bare C54-TiSi2(001), surface Si atom (bonded to 3 Si and 4 Ti, and to C of the adsorbate; 0.1 Å above the adsorbate-free surface's top heavy atom) beside intact adsorbed hexafluoroacetylacetone (enol), coverage 0.64 per nm²
functional: r2SCAN ΔSCF on r2SCAN+rVV10 geometries
remark: its lab check passed, but had no case like this; the thin slab distorts; the surface is metastable, as it has a lower form
Si 2p3/2 BE (vs. EF, one-point calibration to experiment): 99.52 eV
Si 2p3/2 chemical shift referenced to the substrate's own Si 2p3/2 line: 0.54 eV
Si 2p3/2 CLS in the initial-state approximation, relative to the substrate peak: 0.53 eV
relaxation contribution to the Si 2p3/2 chemical shift with respect to the substrate peak: 0.01 eV

non-crystalline SiO2 carrying 4.1 Si-CH3 terminations per nm² of surface, surface Si atom (bonded to 3 O, and to C of the adsorbate; 1.9 Å below the adsorbate-free surface's top heavy atom) beside reacted C2H4 (turned into C3H7 (with CH3 from the slab, on Si)), surface coverage 0.69 nm⁻²
functional: HSE06 ΔSCF on r2SCAN+rVV10 geometries
remark: its lab check passed, but had no case like this; one small patch, and a learned potential made the glass; other products may be lower
Si 2p3/2 core-level binding energy (CLBE, from the surface's pre-adsorption vacuum level, aligned to one measured peak): 107.39 eV
Si 2p3/2 chemical shift referenced to the substrate's own Si 2p3/2 line: -0.71 eV

clean (10-10) surface of AlN, Si atom (in Cl3Si; bonded to 3 Cl, and to N of the surface) of reacted SiCl4 (split into Cl3Si (on Al and N) and Cl (on Al)), surface coverage 1.08 nm⁻²
functional: r2SCAN ΔSCF on r2SCAN+rVV10 geometries
remark: its lab check passed, but had no case like this; other products may be lower
Si 2p3/2 core-level binding energy (CLBE, from the surface's pre-adsorption vacuum level, aligned to one measured peak): 108.29 eV

bare Si(100) in the p(2×2) buckled-dimer reconstruction, surface Si atom (bonded to 3 Si, and to W of the adsorbate; 0.1 Å below the adsorbate-free surface's top heavy atom) beside reacted W(CO)6 (split into C5O5W (on Si) and CO (on Si)), surface coverage 0.85 nm⁻²
functional: r2SCAN ΔSCF on r2SCAN+rVV10 geometries
remark: its lab check passed, but had no case like this; other products may be lower
Si 2p3/2 core-level binding energy (CLBE, from the surface's pre-adsorption vacuum level, aligned to one measured peak): 104.51 eV
Si 2p3/2 chemical shift referenced to the substrate's own Si 2p3/2 line: 0.27 eV
Si 2p3/2 CLS in the initial-state approximation, relative to the substrate peak: 0.31 eV
relaxation contribution to the Si 2p3/2 chemical shift with respect to the substrate peak: -0.04 eV

Mo(110), with half a layer of O in threefold hollows (2×1), Si atom (in Cl4Si2; bonded to 2 Cl and Si, and to O of the surface; one of 2 alike) of reacted Si2Cl6 (split into Cl4Si2 (on O) and 2 × Cl (on Mo)), coverage 0.89 per nm²
functional: r2SCAN ΔSCF on r2SCAN+rVV10 geometries
remark: its lab check passed, but had no case like this; other products may be lower
Si 2p3/2 BE (vs. EF, one-point calibration to experiment): 102.58 eV

amorphous InGaZnO4 with 6.9 OH groups/nm², Si atom (in SiH2; bonded to 2 H, and to 2 O of the surface) of reacted SiH2I2 (split into SiH2 (on O), I (on Zn) and I (on In)), surface coverage 0.86 nm⁻²
functional: HSE06 ΔSCF on r2SCAN+rVV10 geometries
remark: its lab check passed, but had no case like this; one small patch, and a learned potential made the glass; the surface is metastable, as it has a lower form; other products may be lower
Si 2p3/2 core-level binding energy (CLBE, from the surface's pre-adsorption vacuum level, aligned to one measured peak): 105.97 eV

clean (110) surface of RuAl, Si atom (in Cl2Si; bonded to 2 Cl, and to 2 Ru of the surface) of reacted SiHCl3 (split into Cl2Si (on Ru), H (on Ru) and Cl (on Al and Ru)), surface coverage 1.00 nm⁻²
functional: r2SCAN ΔSCF on r2SCAN+rVV10 geometries
remark: its lab check passed, but had no case like this; other products may be lower
Si 2p3/2 BE (vs. EF, one-point calibration to experiment): 100.25 eV

adsorbate-free Ru (0001) facet, Si atom (bonded to O and 3 C) of intact adsorbed SiMe3(OMe), surface coverage 0.99 nm⁻²
functional: PBEsol ΔSCF on r2SCAN+rVV10 geometries
remark: its lab check passed, but had no case like this; the hole is probably overscreened in this small cell
Si 2p3/2 BE (vs. EF, one-point calibration to experiment): 101.16 eV

amorphous HfO2 with 6.7 OH per nm², Si atom (bonded to 3 H and N) of intact adsorbed SiH3(NiPr2), coverage 0.84 per nm²
functional: r2SCAN ΔSCF on r2SCAN+rVV10 geometries
remark: its lab check passed, but had no case like this; one small patch, and a learned potential made the glass
Si 2p3/2 core-level binding energy (CLBE, from the surface's pre-adsorption vacuum level, aligned to one measured peak): 105.65 eV

hydroxylated alpha-phase Al2O3 (0001) with 15.3 × 10¹⁴ bridging OH groups per cm², Si atom (in C4H13N2Si; bonded to H and 2 N, and to O of the surface) of the adsorbed product of the step O-H* + SiH(NMe2)3 → O-SiH(NMe2)2* + HNMe2, surface coverage 0.73 nm⁻²
functional: PBEsol ΔSCF on r2SCAN+rVV10 geometries
remark: its lab check passed, but had no case like this; the product may have lower forms
Si 2p3/2 core-level binding energy (CLBE, from the surface's pre-adsorption vacuum level, aligned to one measured peak): 105.65 eV

gaseous bis(trimethylsilyl)tellurium (Te(SiMe3)2), Si atom (bonded to 3 C and Te; one of 2 alike), free gas-phase molecule
functional: r2SCAN ΔSCF on r2SCAN+rVV10 geometries
remark: its lab check passed, but lacked some of these elements
EB(Si 2p3/2) (E_vac = 0, calibrated to one experimental line): 105.90 eV
Si 2p3/2 chemical shift referenced to the silicon atom bonded to 4 H in the free SiH4 molecule: -1.20 eV
initial-state Si 2p3/2 chemical shift referenced to Si bonded to 4 H atoms in the free SiH4 molecule: -0.02 eV
Si 2p3/2 final-state shift (screening part only) vs. Si bonded to 4 H in SiH4(g): -1.18 eV

clean (100) facet of the cubic polymorph of TaN (distorted structure), Si atom (in C3H9Si; bonded to 3 C, and to Ta of the surface) of reacted SiMe3Cl (split into C3H9Si (on Ta) and Cl (on Ta)), surface coverage 0.65 nm⁻²
functional: PBEsol ΔSCF on r2SCAN+rVV10 geometries
remark: its lab check passed, but had no case like this; the thin slab distorts; the surface is metastable, as it has a lower form; the slab is probably too thin, so it may be 0.4 eV off; other products may be lower
Si 2p3/2 BE (vs. EF, one-point calibration to experiment): 99.40 eV